Task: estimate the r2SCAN+rVV10 result for the band of the Si-O stretch of OH bonded to Si and Zr (one mode per cell) at the reacting site after the step Zr-O-H* + Hf(NMe2)4 → Zr-O-Hf(NMe2)3* + HNMe2 (earlier: ZrCl4 binds at O-H and loses Cl as HCl, then H2O replaces the grafted group's Cl with OH, releasing HCl (three times)) on α-cristobalite SiO2(101) with 4.9 single silanols per nm² (1.6 nm² cell) (remark: not checked against measurements; the product may have lower forms).
Answer: I_IR per cell (E ⊥ surface) 21 km/mol